ωB97M-V//ωB97X-D3(BJ) predicts that the gas-phase dissociative ionization e⁻ + Co(CO)(NO)(SMe2) → Co(CO)(NO) + Me2S⁺ + 2 e⁻ (remark: not checked against measurements; spin-contaminated) has a thermodynamic threshold (T = 0 K) of 9.74 eV.
r²SCAN+rVV10 gives 1,3-diisopropyltriazene adsorbed on hydroxylated α-Al2O3(0001), with 15.3 bridging OH per nm² (adsorbed as the whole molecule, 0.73 per square nanometre) a deformation energy of the surface of 0.11 eV, an E(adsorbate in adsorbed geometry) − E(relaxed free adsorbate) of 0.08 eV, an interaction energy of the deformed adsorbate and surface of -1.29 eV and an E_c^nl contribution to E_ads of -0.52 eV.
r²SCAN with HSE06 band edges gives Fe on Ta's site in Ta3N5 [Cmcm] (on the 4c site with 6 N neighbours at a mean 2.08 Å) (remark: less sure for a partly filled d or f shell; this method missed its lab check) a trap level E_t − E_v (4+/2-) of 1.03 eV and a trap depth E_c − E_t (4+/2-) of 1.24 eV.
HSE06 on r²SCAN geometries predicts that an O vacancy holding one H (charge 0; as H on metal; the missing O was bonded to 2 Ga and 1 Zn; nearest metals Ga at 1.8 Å, Ga at 2.0 Å, Zn at 2.3 Å, In at 3.4 Å and In at 3.9 Å) in amorphous InGaZnO4 of low density (5.24 g/cm³) (remark: not checked against measurements; a learned potential made the glass; it may ionize in a larger cell; this form is never the stable one in HSE06) has a standard deviation of the full EPR spectrum due to In, Ga and H hyperfine splittings of 168.3 mT, a residual In, Ga and H hyperfine-induced ESR width without the dominant nucleus (SD of the full spectrum about its centre) of 19.5 mT and a participation ratio (PR) of the spin density as a fraction of a roughly 170-atom cell of 0.022.
ωB97M-V//ωB97X-D3(BJ) predicts that the gas-phase dissociation Si(NC4H8)⁺ → Si + NC4H8⁺ (rearranged) (ligand: pyrrolidino) (remark: not checked against measurements) has a D(0 K) of 2.98 eV.
LAK + Boltzmann transport with a constant mean free path gives CuMg4Y [Cmmm, no. 65] (r2SCAN-optimized geometry with lattice parameters c < a < b) (remark: not checked against measurements) a transverse orbital magnetoresistance ratio averaged over three axes for field times mean free path of 100 T nm of 8.0 %, a transverse orbital magnetoresistance ratio averaged over three axes for field times mean free path of 1000 T nm of 100 %, a three-axis-averaged longitudinal orbital magnetoresistance at Bλ = 100 T·nm of 4.2 % and a three-axis-averaged longitudinal orbital magnetoresistance at Bλ = 1000 T·nm of 37 %.
a collision-limit estimate on ωB97M-V//PBE0-D3(BJ) gives the gas-phase reaction BiH → Bi + H (remark: not checked against measurements; spin-orbit coupling is treated only roughly) a log10(k∞,max/s⁻¹) at 200 °C of -8.2, a log10(k∞,max/s⁻¹) at 300 °C of -4.1 and a log10(k∞,max/s⁻¹) at 400 °C of -1.2.
transition-state theory on optB88-vdW//r²SCAN+rVV10 predicts that the reaction O-H* + Ru(tmm)(CO)3 → O-Ru(CO)3(tmm·H)* (Ru(tmm)(CO)3 = tricarbonyl(trimethylenemethane)ruthenium) at a full inhibitor layer of (dimethylamino)dimethyl(3,3,3-trifluoropropyl)silane (bound by SiMe2(C2H4CF3)(NMe2) + H* → SiC5H10F3* + C2H7N; 0.7 per nm²) on methylated amorphous SiO2 with 2.8 Si-CH3/nm² and 1.4 OH/nm² (model of SiOCH) (1.45 nm² periodic slab, gas held at 10 Pa) (remark: not checked against measurements; an unconfirmed saddle; includes a rearrangement of the surface; one patch of a glass that a learned potential made; the product can fall back, so it assumes a further step that takes 1 s; the slab may have a lower form; with estimated vibrations) has a log10 of the net rate per site in s⁻¹ at 150 °C, ignoring competing reactions of -19.1, a log10 of the net rate per site in s⁻¹ at 250 °C, ignoring competing reactions of -18.1 and a log10 of the net rate per site in s⁻¹ at 350 °C, ignoring competing reactions of -17.4.
transition-state theory on r²SCAN+rVV10 predicts that the reaction C6H11O* + H2O → C6H12O + OH* at a full inhibitor layer of 3-hexyne (bound by hexyne + H* → C6H11*; 2.7 per nm²) on a-TiO2 (4.1 OH/nm²) (1.46 nm² periodic slab, gas held at 10 Pa) (remark: this method missed its lab check on layers' densities and losses; one patch of a glass that a learned potential made) has an Arrhenius activation energy of the surface reaction starting from the adsorbed state at 250 °C of 0.81 eV, a log10 of the attempt frequency for reaction from the adsorbed state in s⁻¹ at 250 °C of 12.2, a log10[k(250 °C)/s⁻¹] for the adsorbed precursor state reacting of 4.4, a log10 of the backward rate constant (s⁻¹) at 250 °C of 10.8, an Arrhenius desorption energy E_des of the gaseous product, T = 250 °C of 0.55 eV and a lg(A/s⁻¹), desorption of the gaseous product, T = 250 °C of 17.8.
rev-vdW-DF2//r²SCAN+rVV10 gives the reaction [C7H5O]* + HfCl4 → Cl* + [C7H5O]HfCl3* at a full inhibitor layer of benzaldehyde (bound by benzaldehyde → C7H5O* + ½ H2; 2.5 per nm²) on bare Ru(0001) (1.57 nm² cell) (remark: not checked against measurements; an unconfirmed saddle) a transition-state energy referenced to the reactants at infinite separation of 0.07 eV and an activation energy from the adsorbed state of 1.09 eV.
DLPNO-CCSD(T)/CBS//B3LYP-D4 plus ωB97M-V/SMD solvation predicts that HF-assisted hydrolysis of the Si-Cl bond of SiH(SiH3)2-Cl (cluster model of halogen-etched Si) in water (3 added explicit waters, c(etchant) = 1 mol/L, along the associative path) (remark: this method missed its lab check; the change with temperature is unreliable; rough, as its top isn't a saddle) has a log10 k (Eyring, per bond, k in s⁻¹, 80 °C, 1 M etchant) of 4.0.
HSE06-D3(BJ)//r²SCAN+rVV10 gives a neutral Sb atom on Si's site in H-covered Si(001)-2×1, strained by −1.5% in its plane (2.29 nm² cell) (remark: r2SCAN+rVV10 missed its lab check; a state is metallic, and so sensitive to the k-mesh; its electronic state is in doubt) a segregation energy from the ninth atomic layer to the top atomic layer (negative if favourable) of 0.44 eV, a segregation energy from the ninth atomic layer to the second atomic layer (negative if favourable) of 0.06 eV, a segregation energy from the ninth atomic layer to the third atomic layer (between the dimer rows) (negative if favourable) of 0.03 eV, a segregation energy from the ninth atomic layer to the third atomic layer (under a dimer row) (negative if favourable) of 0.13 eV, a segregation energy from the ninth atomic layer to the fourth atomic layer (between the dimer rows) (negative if favourable) of -0.04 eV and a segregation energy from the ninth atomic layer to the fourth atomic layer (under a dimer row) (negative if favourable) of 0.15 eV.
DFT-LDA gives SrHfO3 perovskite (+2% biaxial strain in the (001) film plane, Pnma symmetry, axes of the pseudocubic cell with a ≤ b) (remark: the same calculation in PBEsol on the r2SCAN+rVV10 structure missed its lab check) an electronic contribution to the permittivity along a of 4.48, an ε_∞ along b of 4.48 and an optical-frequency dielectric constant for E ∥ c of 4.42.
rev-vdW-DF2 gives CF2C(O)CHC(CF2)O adsorbed on Cu(111) a shortest interfacial O–Cu bond, adsorbate O to surface Cu of 1.99 Å, a shortest interfacial C–Cu bond, adsorbate C to surface Cu of 2.04 Å, an O–C bond length in the adsorbate of 1.28 Å, a longest intra-adsorbate C-C bond length of 1.51 Å and a maximum C–F bond distance in the adsorbate of 1.38 Å.
HSE06 ΔSCF on r²SCAN+rVV10 geometries predicts that a C atom (bonded to H and 2 C; one of 2 alike) of intact adsorbed benzene on bare (100)-oriented silicon surface with asymmetric dimers in a primitive (2×2) pattern (adsorbed at an areal density of 0.85/nm²) has a C 1s binding energy (referenced to the vacuum level of the adsorbate-free surface, calibrated to one measured line) of 289.09 eV.
r²SCAN + T-matrix and Boltzmann transport predicts that interstitial hydrogen (H_i) in beta-N4Si3 (BTE-RTA, T = 300 K, q = -1, n_def = 1e20 cm⁻³, carrier-phonon scattering not included) (remark: this method missed its lab check on dopants that give free carriers; the defect's scattering is probably a little low; this method makes the pure crystal's conductivity far too high) has a ν at 50% cumulative κ_L of 4.1 THz and a phonon mean free path (MFP) at which cumulative κ reaches 50% of the total of 340 nm.